Calculated properties

We ran optB88-vdW on the rhombohedral Al5 P3 Sb2 (11-20) surface [R3m] (8.2 Å thin film) and found that its ionization potential is 5.14 eV.
In the lab, In2O3 (Ia-3) shows an ionisation energy of 8.15 eV. We ran DFT (PBE) on the corundum-type indium oxide (0001) surface [R-3c] (7.4 Å thin film) and found that its ionization potential is 6.55 eV.
We ran r2SCAN meta-GGA on the alpha-magnesium bismuthide (11-20) surface [P-3m1] (4.7 Å thin film) and found that its ionization potential is 4.70 eV.
We ran DFT (PBE) on the tetragonal hafnium titanate (1 0 0) surface [P-421m] (4.8 Å thin film) and found that its ionization potential is 7.76 eV.
We ran WC on the rhombohedral Na2 Nb1 O6 Ta1 (11-20) surface [R-3] (11.1 Å thin film) and found that its ionization potential is 6.20 eV.
When the (100) surface of Al5As2Sb3 [I-4m2] (6.3 Å film) is calculated with LAK, the ionization potential is 5.05 eV.
We ran r2SCAN meta-GGA on a freestanding sheet of monoclinic Ge1 S1 Se1 [P2/m] (5 monolayers) and found that its ionization potential is 5.92 eV.
We ran HSE06@PBE on the (110) surface of CsKF2 [P4/mmm] (5.7 Å film) and found that its ionization potential is 6.81 eV.